Calculated properties

Formula	Case	Theory	Remark	Kinetic energy of the departing fragment along the normal (at 176.8 fs) [eV]	Kinetic energy of the departing fragment along the normal (at 229.3 fs) [eV]	Kinetic energy of the departing fragment along the normal (at 289.3 fs) [eV]	Kinetic energy of the departing fragment along the normal (at 361.3 fs) [eV]
HfO2(-111) in its monoclinic phase, terminated by 2.3 terminal and 2.3 bridging OH per square nanometre, with HCl then added at 0.8 per square nanometre	recoil ejection of HfCl from the surface, one trajectory at 0 K in a 1.31 nm² cell, HfCl recoiling as a unit along the outward normal with 14.87 eV, with 6 Hf-O bonds to the surface and Hf 2.41 Å under the highest atom, departing fragment: kicked atoms with clinging ligands, less any broken away	r²SCAN molecular dynamics	may be off, as the trajectory didn't conserve energy well	1.00	0.95	0.63	0.40